PBEsol run on ordered Hf0.5Zr0.5S2 [P21/m], indium at the zirconium position, site fraction 1/4 (remark: doubtful: the moment doesn't fit the electron count, so bands are partly filled on this k-mesh) finished: M_tot per cell = 0.611 μB, largest local magnetic moment (spin contribution) = 0.127 μB
SevenNet-0 (machine-learned potential) run on KHg2 [Imma], (100) surface, t_film = 5.1 Å finished: surface energy γ = 0.14 J m-2
SevenNet-0 (machine-learned potential) run on InGaAl2O6 [P1] finished: volume = 11.1 Å3/atom
PBE run on hexagonal close-packed zinc metal finished: lattice constant a = 2.648 angstrom, ρ = 7.090 g/cm³, avg. NN distance rNN = 2.648 angstrom, average distance from Zn to its 12 nearest neighbors = 2.798 angstrom; vs observed: a = 2.665, c = 4.946 Å (hexagonal), density 7.14 g/cm³ (distorted hcp, 298 K)